According to DFT-HSE06, Cu2Ag (space group P4/nmm) (remark: doubtful: the cell is unstable against strain in DFT) has an elastic stiffness constant C11 of 85.67 GPa, an elastic stiffness constant C12 of 115.3 GPa, an elastic stiffness constant C13 of 88.34 GPa, an elastic stiffness constant C33 of 131.9 GPa and an elastic stiffness constant C44 of -20.89 GPa.
At the r2SCAN+D3(BJ)-ATM+SOC level, tetragonal AlNb2Ti (space group P42/mmc, No. 131) shows a D(E) averaged from about 0.2 eV below to about 0.2 eV above EF of 1.256 states/eV per atom.
According to r2SCAN+D3(BJ), tetragonal AgYTe2 (space group P-421m, No. 113) has a formation energy of -1.10 eV per atom.
According to optPBE-vdW, monoclinic InTlCaBr3Cl (space group Cm, No. 8) has a formation energy of -1.64 eV per atom.